DFT results

molybdenum titanium niobium nitride (MoTi₃NbN₅) [I4mm]
functional: rev-vdW-DF2
remark: doubtful: it includes the strain energy of another functional's geometry
formation energy: -1.4 eV per atom

Mg-La compound Mg₇La [P4/mmm], ε_biax = +1% in the (001) plane
functional: DFT-PBEsol
density of states at the Fermi level: 0.547 states/eV per atom
energy relative to the unstrained cell: 0.818 meV/atom
mean in-plane stress, positive in tension: 0.501 GPa

potassium tungsten oxide (K₂WO₄) [C2/m]
functional: DFT-PBEsol
lowest optical phonon at the zone centre (negative if imaginary): 27.86 cm⁻¹

ordered W₀.₅Mo₀.₅Ni₃ [P6̄m2]
functional: EAM (force field)
lowest optical phonon at the zone centre (negative if imaginary): -92.82 cm⁻¹

rhodium indium germanide (Rh₂InGe₃) [Fmm2]
functional: PET-MAD-S 1.6 (machine-learned potential)
volume: 17 Å³ per atom

C [Fd-3m], +5.4% shear strain between [110] and [001]
functional: DFT (r2SCAN)
energy relative to the unstrained cell: 30.34 meV/atom
shear stress: 31.75 GPa

In₂Ga₃P₂As₃ [Imm2]
functional: DFT-PBEsol
remark: doubtful: the gap is so narrow that the bands may be inverted
electron effective mass: 0.03 electron masses

tin lead sulfide (SnPb₃S₄) [Cmmm]
functional: DFT (LDA)
volume: 25 Å³ per atom